Computed values

BN [P-6m2], -3% biaxial strain in the (0001) plane by rev-vdW-DF2 => average electron effective mass 0.76 m₀
Zr2VN3 [P-3m1] by MACE-MPA-0 (machine-learned potential) => lowest zone-center optical phonon frequency (negative if imaginary) 111.5 1/cm
rhombohedral yttrium oxide fluoride, pressure: 10 GPa by r2SCAN => lowest zone-center optical phonon frequency (negative if imaginary) 144.8 1/cm
VNbN2 [P-6m2] by PBEsol => mean atomic volume 9.6 Å³/atom
titanium(II) fluoride [Fm-3m] by HSE06 => largest single-site spin moment (m_max) 1.472 μB
YGaN2 [P-4m2] by r2SCAN => average electron effective mass 0.23 m₀
Rb2PtSe2 [Immm] by BLYP => theoretical minimum vertical band gap 1.675 eV
lutecium [P63/mmc], (0001)-plane biaxial strain: +1% by MACE-MPA-0 (machine-learned potential) => lowest zone-center optical phonon frequency (negative if imaginary) 53.21 1/cm
Ti2Ag [I4/mmm], at the lattice parameters of Zr2Ag by PBE (remark: doubtful) => near-Fermi-level density of states (DOS, window half-width ≈ 0.2 eV) 0.737 states/eV per atom
TiTaN2 [P-6m2] by PBEsol => ΔHf -1.57 eV per atom
Ga3AlAs4 [R3m] by mBJ => average electron effective mass 0.11 m₀
ZnTe [F-43m], -1.2% biaxial strain in the (001) plane by PET-MAD-S 1.6+D3(BJ) (machine-learned potential) => strain energy Es 1.646 meV atom⁻¹, mean in-plane stress (negative in compression) -0.796 GPa